When CaTh₄P₅ (I4/m, No. 87) is calculated with r2SCAN, the total magnetic moment per atom is 0.00 μ_B/atom. When TiV₂Ni₆ (Immm, No. 71) is calculated with r2SCAN (remark: the magnetic order is undecided), the total magnetic moment per atom is 0.00 μ_B/atom. We ran r2SCAN on CoRuP₂ (Pmn2₁, No. 31) and found that its total magnetic moment per atom is 0.00 μ_B/atom. We ran r2SCAN+D4 on HfTe2 (R-3m) and found that its total magnetic moment per atom is 0.00 μ_B/atom. We ran HSE06+D3 on SrCaIn4Sb2As2 (P-3m1) and found that its total magnetic moment per atom is 0.00 μ_B/atom. When Mg9Be6O4N7F (P1) is calculated with HSE06, the total magnetic moment per atom is 0.00 μ_B/atom. We ran r2SCAN on BiGeTe₃ (R3̄, No. 148) and found that its total magnetic moment per atom is 0.00 μ_B/atom. We ran r2SCAN on wurtzite GaSb (P63mc) and found that its total magnetic moment per atom is 0.00 μ_B/atom. When LaAlN₂ (P2₁/c, No. 14) is calculated with HSE06, the total magnetic moment per atom is 0.00 μ_B/atom. When In₃Se₄ (R3̄m, No. 166) is calculated with r2SCAN+rVV10, the total magnetic moment per atom is 0.00 μ_B/atom. When BiScS3 (Pnma) is calculated with r2SCANh, the total magnetic moment per atom is 0.00 μ_B/atom. When InGeI₃ (R3c, No. 161) is calculated with r2SCAN+rVV10, the total magnetic moment per atom is 0.00 μ_B/atom. When YBeSi₂ (Cmcm, No. 63) is calculated with r2SCAN+rVV10, the total magnetic moment per atom is 0.00 μ_B/atom. We ran r2SCAN+rVV10 on (NO)(AsF6) (I213) and found that its total magnetic moment per atom is 0.00 μ_B/atom. When Li₂PdCuH₆ (Fm3̄m, No. 225) is calculated with PBEsol, the total magnetic moment per atom is 0.00 μ_B/atom. We ran r2SCAN+rVV10 on AlRuSbS₂ (Pca2₁, No. 29) and found that its total magnetic moment per atom is 0.00 μ_B/atom.